S site substituted by OH in free-standing 2D 1T-SnS$_2$; dielectric-dependent range-separated hybrid r2SCAN; ground-state charge for electron chemical potential at midgap 1 e; most positive thermodynamically stable charge 1 e; minimum stable charge state -1 e
Rh/O/Rh sandwich with fcc (111) leads and an O coverage of 28.4 atoms/nm², bottom layer first, close-packed rows kept parallel, leads in twinned orientation; DFT (PBEsol) (remark: the same calculation in r2SCAN missed its lab check; an idealized interface; the parted faces rebuild); W$_{sep}$ (weakest cleavage plane) 1.00 J m-2